formula, case, functional, remark, distance of closest approach at 3000 eV [angstrom]
isolated system of one neutral beryllium atom and one neutral vanadium atom, "lowest electronic state found, head-on collision, vs. center-of-mass energy", scalar-relativistic MP2, not checked against measurements, 0.1658